Calculations on CHICO* → CICO* + H* on Ru(0001) with optB88-vdW//rev-vdW-DF2 (remark: the same calculation in rev-vdW-DF2 missed its lab check; probably too high; only an estimate, as no saddle converged; further bonds break past the saddle; the top lies below the separated reactants or products) yield an intrinsic activation energy of the surface step, from the adsorbed reactant of 0.89 eV and a transition-state energy referenced to the vapor-phase reactant of -2.26 eV. Calculations on Nb(CH3)2Cl2* → Nb(CH3)2Cl* + Cl* on the Si-terminated NbSi2(10-12) surface with RPBE//rev-vdW-DF2 (remark: the surface itself rearranges; the barrier may be far too high, as the path may not begin at the reactant's lowest pose) yield an intrinsic activation energy of the surface step, from the adsorbed reactant of 0.64 eV. Calculations on RuCl4(a) → RuCl3(a) + Cl(a) on the (110) face of CsCl-prototype RuSi terminated by both Ru and Si with RPBE//rev-vdW-DF2 (remark: further bonds break past the saddle) yield an intrinsic activation energy of the surface step, from the adsorbed reactant of 0.33 eV and a transition-state energy referenced to the vapor-phase reactant of -2.01 eV. Calculations on the reaction CHC* → CH* + C* on Al-terminated Al3Ti(110) with optB88-vdW//rev-vdW-DF2 (remark: the same calculation in rev-vdW-DF2 missed its lab check; the saddle has no imaginary mode on a rigid slab) yield an intrinsic activation energy of the surface step, from the adsorbed reactant of 0.78 eV. Calculations on the surface reaction C2H5_ads → CH3_ads + CH2_ads over Co(0001) with rev-vdW-DF2 (remark: this method missed its lab check) yield an intrinsic activation energy of the surface step, from the adsorbed reactant of 1.04 eV. With rev-vdW-DF2, we obtain for the reaction Si3H8* → SiH3SiH2* + SiH3* on Si-terminated C54-TiSi2(111) precovered with 10.3 Cl per nm² (1.36 nm² cell) (remark: this method missed its lab check on clean surfaces' barriers; the surface itself rearranges; the layer rearranges into a lower form than its reference; an adsorbed state may be short-lived; it may split as it lands; the layer has a lower arrangement that the search missed; the saddle has no imaginary mode on a rigid slab; counts from the reactant's rearranged layer; the top may be too high, as its layer is in a higher form than the reactant's; may include a further rebuilding of the surface) an intrinsic activation energy of the surface step, from the adsorbed reactant of 2.23 eV. Calculations on the surface reaction Al(CH3)3F_ads → Al(CH3)2F_ads + CH3_ads over Rh(111) with rev-vdW-DF2 (remark: this method missed its lab check; a bond is so stretched that an adsorbate may be little more than its pieces; a pose with a barely broken bond is lower; the path may not begin at the reactant's pose; DFT didn't follow the whole path) yield an intrinsic activation energy of the surface step, from the adsorbed reactant of 0.13 eV. Calculations on the reaction Al(dmap)(CH3)* → Al(dmap)* + CH3* on Al-terminated θ-CuAl2(001) (dmap: 1-dimethylamino-2-propoxide) with optB88-vdW//rev-vdW-DF2 (remark: the same calculation in rev-vdW-DF2 missed its lab check) yield an intrinsic activation energy of the surface step, from the adsorbed reactant of 0.58 eV. With r2SCAN+rVV10//rev-vdW-DF2, we obtain for CH3C(CH3)NCCH2* → CH3C(CH2)NCCH2* + H* on the Si-terminated CoSi2(111) surface (remark: the same calculation in rev-vdW-DF2 missed its lab check) an intrinsic activation energy of the surface step, from the adsorbed reactant of 0.79 eV. Calculations on the surface reaction C2H5* → C2H4* + H* on the Al-terminated γ-TiAl(110) surface with optB88-vdW//rev-vdW-DF2 (remark: the same calculation in rev-vdW-DF2 missed its lab check) yield an intrinsic activation energy of the surface step, from the adsorbed reactant of 1.00 eV. With r2SCAN+rVV10//rev-vdW-DF2, we obtain for the decomposition of adsorbed cyclo[CH2CH2CHCHCH] to adsorbed cyclopentadiene and adsorbed H on Mo(321) (remark: the same calculation in rev-vdW-DF2 missed its lab check) an intrinsic activation energy of the surface step, from the adsorbed reactant of 0.35 eV. With RPBE//rev-vdW-DF2, we obtain for CH3O(ads) → HCHO(ads) + H(ads) on TiN(100) with mixed N/Ti termination an intrinsic activation energy of the surface step, from the adsorbed reactant of 1.93 eV. Calculations on the reaction SiCl2I* → SiCl2* + I* on Si-terminated IrSi(011) (axes b < a < c) with r2SCAN+rVV10//rev-vdW-DF2 (remark: the same calculation in rev-vdW-DF2 missed its lab check) yield an intrinsic activation energy of the surface step, from the adsorbed reactant of 0.16 eV. With optB88-vdW//rev-vdW-DF2, we obtain for CH3OH* → CH3* + OH* on Al/Ir-terminated IrAl(110) (remark: the same calculation in rev-vdW-DF2 missed its lab check) an intrinsic activation energy of the surface step, from the adsorbed reactant of 1.55 eV and a transition-state energy referenced to the vapor-phase reactant of 0.72 eV. With optB88-vdW//rev-vdW-DF2, we obtain for the reaction cyclo[CH(SiH)CHCHCHCH]* → cyclo[CH(Si)CHCHCHCH]* + H* on Si-terminated ZrSi2(021) (axes c < a < b) (remark: the same calculation in rev-vdW-DF2 missed its lab check; the barrier may be too low, as DFT didn't follow the whole path) an intrinsic activation energy of the surface step, from the adsorbed reactant of 0.38 eV. With optB88-vdW//rev-vdW-DF2, we obtain for the reaction CH2OH* → HCHO* + H* on Co/Si-terminated CoSi(100) (remark: the same calculation in rev-vdW-DF2 missed its lab check) an intrinsic activation energy of the surface step, from the adsorbed reactant of 0.70 eV. With rev-vdW-DF2, we obtain for SiF3* → SiF2* + F* on the Si-terminated NiSi2(111) surface (remark: this method missed its lab check) an intrinsic activation energy of the surface step, from the adsorbed reactant of 1.00 eV. Calculations on the reaction CH2NH2* → CH2* + NH2* on Ni-terminated δ-Ni2Si(100) (axes b < a < c) with optB88-vdW//rev-vdW-DF2 (remark: the same calculation in rev-vdW-DF2 missed its lab check) yield an intrinsic activation energy of the surface step, from the adsorbed reactant of 1.17 eV. Calculations on CH3OH(ads) → CH3O(ads) + H(ads) on RhAl(110) with mixed Al/Rh termination with optB88-vdW//rev-vdW-DF2 (remark: the same calculation in rev-vdW-DF2 missed its lab check) yield an intrinsic activation energy of the surface step, from the adsorbed reactant of 0.50 eV and a transition-state energy referenced to the vapor-phase reactant of -0.25 eV. Calculations on CH3CH(CH3)OH* → CH3CH(CH3)O* + H* on W(110) with optB88-vdW//rev-vdW-DF2 (remark: the same calculation in rev-vdW-DF2 missed its lab check) yield an intrinsic activation energy of the surface step, from the adsorbed reactant of 0.33 eV and a transition-state energy referenced to the vapor-phase reactant of -0.76 eV. Calculations on MoF* dissociation to Mo* and F* on the Si-terminated Mo5Si3(110) surface with rev-vdW-DF2 (remark: this method missed its lab check) yield an intrinsic activation energy of the surface step, from the adsorbed reactant of 1.42 eV. With rev-vdW-DF2, we obtain for the reaction Al(CH3CH(CH2)CH3)(Cp)* → Al(CH3CH(CH2)CH3)* + (Cp)* on Al-terminated RuAl(100) (remark: this method missed its lab check) an intrinsic activation energy of the surface step, from the adsorbed reactant of 0.62 eV. Calculations on surface decomposition of CH3* to CH2* + H* on the Si termination of tetragonal-phase WSi2(112) with optB88-vdW//rev-vdW-DF2 (remark: the same calculation in rev-vdW-DF2 missed its lab check; the surface itself rearranges) yield an intrinsic activation energy of the surface step, from the adsorbed reactant of 1.62 eV. With r2SCAN+rVV10//rev-vdW-DF2, we obtain for AlH2I(ads) → AlHI(ads) + H(ads) on Al3Sc(111) with mixed Al/Sc termination (remark: the same calculation in rev-vdW-DF2 missed its lab check) an intrinsic activation energy of the surface step, from the adsorbed reactant of 0.02 eV and a transition-state energy referenced to the vapor-phase reactant of -2.03 eV. Calculations on the splitting of Mo(CO)3* into Mo(CO)2* and CO* on the tetragonal MoSi2(112) surface with silicon as the outermost layer with optB88-vdW//rev-vdW-DF2 (remark: the same calculation in rev-vdW-DF2 missed its lab check) yield an intrinsic activation energy of the surface step, from the adsorbed reactant of 0.75 eV. With optB88-vdW//rev-vdW-DF2, we obtain for the reaction Ta((CH3)3CN)(N(CH3)2)(NH2)* → Ta((CH3)3CN)(N(CH3)2)* + NH2* on N-terminated ε-TaN(10-11) (remark: the same calculation in rev-vdW-DF2 missed its lab check) an intrinsic activation energy of the surface step, from the adsorbed reactant of 0.97 eV. With rev-vdW-DF2, we obtain for Co(CH2CHCH2)(ads) → Co(CH2CHCH)(ads) + H(ads) on CoAl(110) with mixed Al/Co termination (remark: this method missed its lab check; the program warned about an electronic state) an intrinsic activation energy of the surface step, from the adsorbed reactant of 0.47 eV. With rev-vdW-DF2, we obtain for the reaction CH3C(CH2)N* → CH3C(CH)N* + H* on Ni(111) (remark: this method missed its lab check) an intrinsic activation energy of the surface step, from the adsorbed reactant of 0.54 eV. With optB88-vdW//rev-vdW-DF2, we obtain for the surface reaction cyclo[CH2CH2CHCHCH](ads) → CpH(ads) + H(ads) on Ni/Si-terminated NiSi(111) (remark: the same calculation in rev-vdW-DF2 missed its lab check) an intrinsic activation energy of the surface step, from the adsorbed reactant of 1.41 eV. Calculations on cleavage of RhH(PF3)4* into RhH(PF3)3* and PF3* on MnP-type RhSi(011) terminated by Si (axis convention b < a < c) with r2SCAN+rVV10//rev-vdW-DF2 (remark: the same calculation in rev-vdW-DF2 missed its lab check) yield an intrinsic activation energy of the surface step, from the adsorbed reactant of 0.43 eV and a transition-state energy referenced to the vapor-phase reactant of -0.36 eV. Calculations on MoO2(NH2)Cl2* dissociation to MoO2(NH)Cl2* and H* on the Mo/N termination of β-Mo2N(001) with RPBE//rev-vdW-DF2 yield an intrinsic activation energy of the surface step, from the adsorbed reactant of 1.68 eV. Calculations on the reaction CHNCH2CH2N* → NCH2CH2N* + CH* on Al/Ni-terminated NiAl(110) with rev-vdW-DF2 (remark: this method missed its lab check) yield an intrinsic activation energy of the surface step, from the adsorbed reactant of 1.04 eV.